Computed values

Compound  Case  Theory  Remark  ⁶⁷Zn quadrupole coupling constant (C_Q) [MHz]
amorphous InGaZnO4 of low density (4.75 g/cm³)  Zn atom (bonded to 3 O at 1.88 Å), defect-free, quenched sample 1  HSE06 on r2SCAN geometries  such values missed their lab check; a learned potential made the glass  54.8